DFT results

We ran r²SCAN on Sr2AuZn in #38 and found that its average volume of strontium atoms by Bader partitioning is 23.2 Å^3, its average volume of gold atoms by Bader partitioning is 41.3 Å^3 and its average volume of zinc atoms by Bader partitioning is 33.5 Å^3.
We ran r²SCAN on PbReO4I in #31 and found that its average volume of lead atoms by Bader partitioning is 24.2 Å^3, its average volume of rhenium atoms by Bader partitioning is 11.4 Å^3, its average volume of oxygen atoms by Bader partitioning is 16.4 Å^3 and its average volume of iodine atoms by Bader partitioning is 42.0 Å^3.
When TiCoPtAl in #216 is calculated with r²SCAN, the average volume of titanium atoms by Bader partitioning is 9.2 Å^3, the average volume of cobalt atoms by Bader partitioning is 14.6 Å^3, the average volume of platinum atoms by Bader partitioning is 25.8 Å^3 and the average volume of aluminum atoms by Bader partitioning is 6.2 Å^3.
We ran r²SCAN+U on Ba6Y3Cu6Co3O22 in P2/m and found that its average volume of barium atoms by Bader partitioning is 21.7 Å^3, its average volume of yttrium atoms by Bader partitioning is 11.9 Å^3, its average volume of copper atoms by Bader partitioning is 9.8 Å^3, its average volume of cobalt atoms by Bader partitioning is 9.6 Å^3 and its average volume of oxygen atoms by Bader partitioning is 12.3 Å^3.
When LaYbOs2Si2 in #99 is calculated with r²SCAN, the average volume of lanthanum atoms by Bader partitioning is 24.7 Å^3, the average volume of ytterbium atoms by Bader partitioning is 18.6 Å^3, the average volume of osmium atoms by Bader partitioning is 21.3 Å^3 and the average volume of silicon atoms by Bader partitioning is 18.5 Å^3.
When Ca8RhAg2 in #12 is calculated with r²SCAN, the average volume of calcium atoms by Bader partitioning is 19.4 Å^3, the average volume of rhodium atoms by Bader partitioning is 64.5 Å^3 and the average volume of silver atoms by Bader partitioning is 58.5 Å^3.
When Ca4Ga2Ge5 in P2/m is calculated with r²SCAN, the average volume of calcium atoms by Bader partitioning is 14.7 Å^3, the average volume of gallium atoms by Bader partitioning is 24.4 Å^3 and the average volume of germanium atoms by Bader partitioning is 29.1 Å^3.
We ran r²SCAN on Zr6PdTe2 in P-62m and found that its average volume of zirconium atoms by Bader partitioning is 18.4 Å^3, its average volume of palladium atoms by Bader partitioning is 25.8 Å^3 and its average volume of tellurium atoms by Bader partitioning is 30.5 Å^3.
When MgV2Ir3 in P4/mmm is calculated with r²SCAN, the average volume of magnesium atoms by Bader partitioning is 5.1 Å^3, the average volume of vanadium atoms by Bader partitioning is 8.8 Å^3 and the average volume of iridium atoms by Bader partitioning is 20.9 Å^3.
We ran r²SCAN+rVV10 on C12H16N2NiO8 in #2 and found that its average volume of nitrogen atoms by Bader partitioning is 12.0 Å^3, its average volume of hydrogen atoms by Bader partitioning is 3.6 Å^3, its average volume of nickel atoms by Bader partitioning is 8.9 Å^3, its average volume of carbon atoms by Bader partitioning is 8.9 Å^3 and its average volume of oxygen atoms by Bader partitioning is 16.3 Å^3.
We ran r²SCAN on AgZnMn4Se8 in #216 and found that its average volume of silver atoms by Bader partitioning is 22.3 Å^3, its average volume of zinc atoms by Bader partitioning is 15.4 Å^3, its average volume of manganese atoms by Bader partitioning is 11.2 Å^3 and its average volume of selenium atoms by Bader partitioning is 28.1 Å^3.
When ordered K0.5Li0.5HgBr3 in #148 is calculated with r²SCAN+rVV10, the average volume of potassium atoms by Bader partitioning is 20.7 Å^3, the average volume of lithium atoms by Bader partitioning is 3.8 Å^3, the average volume of mercury atoms by Bader partitioning is 27.9 Å^3 and the average volume of bromine atoms by Bader partitioning is 38.9 Å^3.